Crystal  Space group  System  Functional  Energy relative to the unstrained cell [meV/atom]  Uniaxial stress, positive in tension [GPa]
wurtzite CdSe  P63mc  +1.5% uniaxial strain along [11-20]  PET-MAD-S 1.6 (machine-learned potential)  0.892  0.651